Formula & System & Functional & Remark & Lowest-formation-energy charge state with the Fermi level at the valence band edge of amorphous InGaZnO₄ [e] \\
\hline
single oxygen vacancy with an added NH unit near the amorphous Al₂O₃/amorphous InGaZnO₄ heterointerface & 0.7 Å into the amorphous InGaZnO4 from interface 2 & HISS & one site in one model; shallow levels aren't counted; the passivant doesn't stay bonded at the defect; includes a wider rearrangement of the stack; a more oxidized form may be more stable; a charge that is stable in HSE06 wasn't tried in r2SCAN & 6 \\